Calculated properties

crystal	method	remark	Arrhenius activation energy for diffusion, including any point-defect formation term [eV]
bulk diffusion of Ta in fcc Cu	DFT (r2SCAN)	this method missed its lab check	1.89
N lattice diffusion in bcc Mo	DFT (PBEsol)	the same calculation in r2SCAN missed its lab check	0.79